DFT-r2SCAN gives Sc10Ge3As3 in P-62m a heat of formation of -1.08 eV atom⁻¹.